Calculated properties

Q: What does optB88-vdW//rev-vdW-DF2 give for Ti(CH₃C(CH₃)O)* → Ti* + CH₃C(CH₃)O* on the Al-terminated Al₃Ti(110) surface (remark: this method puts whole depositions too far uphill)?
A: The reaction energy with each species adsorbed separately is 0.99 eV.

Q: What does detailed balance with unit sticking on optB88-vdW//rev-vdW-DF2 give for Cu(hfac)(vtms) adsorbed on Al-terminated θ-CuAl2(001) (hfac: hexafluoroacetylacetonate, vtms: vinyltrimethylsilane, SiC5H12) (remark: the same calculation in rev-vdW-DF2 missed its lab check on binding energies)?
A: The log10(kd/s⁻¹) for desorption at 200 °C is -19.5, the log10(kd/s⁻¹) for desorption at 300 °C is -12.7 and the log10(kd/s⁻¹) for desorption at 400 °C is -8.0.

Q: What does PBEsol give for Ru3 cluster adsorbed on monolayer MoS₂ (most stable configuration found, no reaction with the surface) (remark: the same calculation in r2SCAN+rVV10 missed its lab check; rests on an intact structure that is metastable against reacting with the surface)?
A: The energy to remove one atom from the cluster as an isolated adatom is 2.12 eV.

Q: What does B2GP-PLYP-D3(BJ)//ωB97X-D3(BJ) give for the gas-phase dissociation BMe(NMe3) → B(NMe3) + CH3 (remark: not checked against measurements)?
A: The BDE at 0 K is 3.47 eV.